crystal & system & method & remark & result \\
\hline
gas-phase reaction MoO(NH$_{2}$)$_{2}$Cl$_{2}$ + NH$_{3}$ → MoO(NH$_{2}$)$_{3}$Cl + HCl & - & ωB97X-D3(BJ) & - & reaction entropy at 298 K and 1 bar -12.1 J/(mol K); zero-point contribution to the reaction enthalpy -10.4 kJ/mol \\
the gas-phase abstraction MoCp2Cl2 + SiH3 → MoCp2Cl + SiH3Cl & - & ωB97X-D3(BJ) & - & reaction entropy at 298 K and 1 bar -0.3 J/(mol K); zero-point contribution to the reaction enthalpy 5.1 kJ/mol \\
gas-phase ligand exchange Ru(CH3)Cp(CO)2 + GeH4 → RuHCp(CO)2 + GeH3CH3 & - & ωB97X-D3(BJ) & - & reaction entropy at 298 K and 1 bar 19.2 J/(mol K); zero-point contribution to the reaction enthalpy 2.3 kJ/mol \\
gas-phase reaction WHBr$_{4}$ + H$_{2}$ → WH$_{2}$Br$_{3}$ + HBr & - & ωB97X-D3(BJ) & - & reaction entropy at 298 K and 1 bar 42.4 J/(mol K); zero-point contribution to the reaction enthalpy 4.6 kJ/mol \\
gas-phase reaction Mo(CH$_{3}$O)F$_{5}$ + CH$_{3}$OH → Mo(CH$_{3}$O)$_{2}$F$_{4}$ + HF & - & ωB97X-D3(BJ) & - & reaction entropy at 298 K and 1 bar -39.7 J/(mol K); zero-point contribution to the reaction enthalpy -4.1 kJ/mol \\
the gas-phase oxidative addition Co(CH2CHCH2)(CO)2 + HI → CoH(CH2CHCH2)I(CO)2 & - & ωB97X-D3(BJ) & a species has a lower, rearranged form; the path may end in a higher isomer of the product & reaction entropy at 298 K and 1 bar -158.5 J/(mol K); zero-point contribution to the reaction enthalpy 14.2 kJ/mol \\
gas-phase reaction SiH$_{2}$ClCH$_{3}$ + H$_{2}$ → SiH$_{3}$Cl + CH$_{4}$ & - & ωB97X-D3(BJ) & - & reaction entropy at 298 K and 1 bar 9.1 J/(mol K); zero-point contribution to the reaction enthalpy 14.5 kJ/mol \\
the gas-phase ligand exchange ZrH3Cl + AlH3 → ZrH4 + AlH2Cl & - & ωB97X-D3(BJ) & - & reaction entropy at 298 K and 1 bar -1.6 J/(mol K); zero-point contribution to the reaction enthalpy -0.6 kJ/mol \\
gas-phase oxidative addition Rh(C$_{2}$H$_{4}$)$_{2}$(acac) + PH$_{3}$ → RhH(C$_{2}$H$_{4}$)$_{2}$(acac)(PH$_{2}$) & acac: acetylacetonate & ωB97X-D3(BJ) & - & reaction entropy at 298 K and 1 bar -137.3 J/(mol K); zero-point contribution to the reaction enthalpy 5.5 kJ/mol \\
gas-phase reaction RhCl(PF3)2 + H2 → RhH(PF3)2 + HCl & - & PBE0-D3(BJ) & not checked against measurements & reaction entropy at 298 K and 1 bar 36 J/(mol K) \\
gas-phase reaction In(CH$_{3}$)F$_{2}$ + HF → InF$_{3}$ + CH$_{4}$ & - & ωB97X-D3(BJ) & - & reaction entropy at 298 K and 1 bar -19.0 J/(mol K); zero-point contribution to the reaction enthalpy 3.7 kJ/mol \\
gas-phase reaction Hf(CH3O)3Cp + B(OH)(OSiH3)2 → Hf(OB(OSiH3)2)(CH3O)3 + CpH & second reactant: a molecular model of boron's hydroxyl; surface modeled: silica & ωB97X-D3(BJ) & - & reaction entropy at 298 K and 1 bar 11.0 J/(mol K) \\
PtCl2(CO)2 + SiF4 → PtClF(CO)2 + SiClF3 (gas-phase ligand exchange) & - & ωB97X-D3(BJ) & - & reaction entropy at 298 K and 1 bar 19.4 J/(mol K); zero-point contribution to the reaction enthalpy -1.0 kJ/mol \\
the gas-phase protolysis HfCl2F2 + HF → HfClF3 + HCl & - & ωB97X-D3(BJ) & - & reaction entropy at 298 K and 1 bar -0.4 J/(mol K); zero-point contribution to the reaction enthalpy -4.5 kJ/mol \\
vapor-phase conversion of Ta(CH$_{3}$)Cl$_{4}$ and Al(CH$_{3}$)$_{3}$ into Ta(CH$_{3}$)$_{2}$Cl$_{3}$ and Al(CH$_{3}$)$_{2}$Cl by exchange of ligands & - & ωB97X-D3(BJ) & - & reaction entropy at 298 K and 1 bar 3.7 J/(mol K); zero-point contribution to the reaction enthalpy 2.3 kJ/mol \\
gas-phase protolysis Ru(Me-amd)2(CO)2 + N2H4 → Ru(Me-amd)(NH2NH)(CO)2 + HMe-amd & HMe-amd: N,N'-dimethylacetamidine, Me-amd: N,N'-dimethylacetamidinate & ωB97X-D3(BJ) & - & reaction entropy at 298 K and 1 bar 17.4 J/(mol K); zero-point contribution to the reaction enthalpy 4.2 kJ/mol \\
gas-phase ligand exchange Ru(Me-amd)2(CO)2 + BH3 → RuH(Me-amd)(CO)2 + BH2N(C(CH3)(NCH3))(CH3) & Me-amd: N,N'-dimethylacetamidinate & ωB97X-D3(BJ) (ωB97X-V for some structures) & - & reaction entropy at 298 K and 1 bar 37.1 J/(mol K) \\
gas-phase ligand exchange Rh(Me-amd)(CO)2 + AlCl3 → RhCl(CO)2 + Al(Me-amd)Cl2 & Me-amd: N,N'-dimethylacetamidinate & ωB97X-D3(BJ) & - & reaction entropy at 298 K and 1 bar 17.4 J/(mol K); zero-point contribution to the reaction enthalpy 0.2 kJ/mol \\
gas-phase protolysis MoHCp(CO)3 + HCl → MoCpCl(CO)3 + H2 & - & ωB97X-D3(BJ) & - & reaction entropy at 298 K and 1 bar -26.4 J/(mol K); zero-point contribution to the reaction enthalpy -7.1 kJ/mol \\
the gas-phase ligand exchange Co(Me-amd)2 + AlCl3 → Co(Me-amd)Cl + Al(Me-amd)Cl2 & Me-amd: N,N'-dimethylacetamidinate & ωB97X-D3(BJ) & - & reaction entropy at 298 K and 1 bar 16.2 J/(mol K); zero-point contribution to the reaction enthalpy 3.4 kJ/mol \\
gas-phase protolysis Pt(MeCp)(CH3)3 + (CH3)2NNH2 → Pt(CH3N(CH3)NH)(MeCp)(CH3)2 + CH4 & - & ωB97X-D3(BJ) & - & reaction entropy at 298 K and 1 bar -56.3 J/(mol K); zero-point contribution to the reaction enthalpy -4.5 kJ/mol \\
the gas-phase oxidative addition Rh(C2H4)Cp + HBr → RhH(C2H4)CpBr & - & ωB97X-D3(BJ) & - & reaction entropy at 298 K and 1 bar -146.6 J/(mol K); zero-point contribution to the reaction enthalpy 14.1 kJ/mol \\
the gas-phase ligand exchange Ti(CH3)2Cp2 + SiH3N(CH3)2 → Ti(N(CH3)2)(CH3)Cp2 + SiH3CH3 & - & ωB97X-D3(BJ) & - & reaction entropy at 298 K and 1 bar -25.8 J/(mol K); zero-point contribution to the reaction enthalpy 3.1 kJ/mol \\
gas-phase reaction HfCpF3 → HfCpF2 + F & - & PBE0-D3(BJ) & not checked against measurements & reaction entropy at 298 K and 1 bar 145 J/(mol K) \\
vapor-phase conversion of WO$_{2}$(C$_{2}$H$_{5}$)Cl and Zn(C$_{2}$H$_{5}$)$_{2}$ into WO$_{2}$(C$_{2}$H$_{5}$)$_{2}$ and Zn(C$_{2}$H$_{5}$)Cl by exchange of ligands & - & ωB97X-D3(BJ) & - & reaction entropy at 298 K and 1 bar -11.8 J/(mol K); zero-point contribution to the reaction enthalpy 0.3 kJ/mol \\
the gas-phase ligand exchange Ru(CH2CHCH2)2(cod) + Si2H6 → RuH(CH2CHCH2)(cod) + CH2CHCH2SiH2SiH3 & cod: 1,5-cyclooctadiene & ωB97X-D3(BJ) & - & reaction entropy at 298 K and 1 bar 74.3 J/(mol K); zero-point contribution to the reaction enthalpy -9.3 kJ/mol \\
the gas-phase protolysis W(NH2)Cl4 + NH3 → W(NH2)2Cl3 + HCl & - & ωB97X-D3(BJ) & - & reaction entropy at 298 K and 1 bar -9.7 J/(mol K); zero-point contribution to the reaction enthalpy -6.2 kJ/mol \\
vapor-phase conversion of Ga(C$_{2}$H$_{5}$)$_{2}$F and Zn(C$_{2}$H$_{5}$)$_{2}$ into Ga(C$_{2}$H$_{5}$)$_{3}$ and Zn(C$_{2}$H$_{5}$)F by exchange of ligands & - & ωB97X-D3(BJ) & - & reaction entropy at 298 K and 1 bar -10.0 J/(mol K); zero-point contribution to the reaction enthalpy -0.4 kJ/mol \\
the gas-phase oxidative addition Ir(EtCp)(CO) + CH3OH → IrH(CH3O)(EtCp)(CO) & - & ωB97X-D3(BJ) & - & reaction entropy at 298 K and 1 bar -194.5 J/(mol K); zero-point contribution to the reaction enthalpy 2.1 kJ/mol \\
gas-phase oxidative addition Ir(hfac)(CO)$_{2}$ + SiH$_{4}$ → IrH(SiH$_{3}$)(hfac)(CO)$_{2}$ & hfac: hexafluoroacetylacetonate & ωB97X-D3(BJ) & - & reaction entropy at 298 K and 1 bar -124.7 J/(mol K); zero-point contribution to the reaction enthalpy 6.3 kJ/mol \\
gas-phase protolysis WH2Cp2 + HBr → WHCp2Br + H2 & - & ωB97X-D3(BJ) & - & reaction entropy at 298 K and 1 bar -24.7 J/(mol K); zero-point contribution to the reaction enthalpy -5.7 kJ/mol \\
gas-phase oxidative addition Ir(C2H4)Cp + HBr → IrH(C2H4)CpBr & - & ωB97X-D3(BJ) & - & reaction entropy at 298 K and 1 bar -151.8 J/(mol K); zero-point contribution to the reaction enthalpy 17.1 kJ/mol \\